DFT results

formula, system, theory, remark, activation energy from the adsorbed reactant [eV]
reaction HfH(cyclo[CCHCHCHCH])Cp(NH)Cl* → HfHCp(NH)Cl* + cyclo[CCHCHCHCH]* on Hf/N-terminated HfN(100), -, optB88-vdW//rev-vdW-DF2, the same calculation in rev-vdW-DF2 missed its lab check; the saddle has no imaginary mode on a rigid slab, 1.72
reaction MoH2Cp2* → MoH2(Cp)* + (Cp)* on Si-terminated tetragonal MoSi2(112) precovered with 6.1 Cl per nm², 1.65 nm² cell, rev-vdW-DF2, "this method missed its lab check on clean surfaces' barriers; the surface itself rearranges; includes a transfer of charge that depends on the cell, and is probably overstated; the layer rearranges into a higher form than its reference, and a lower one may exist; the search may have missed a lower arrangement of the layer; may include a further rebuilding of the surface; DFT didn't follow the whole path", 2.75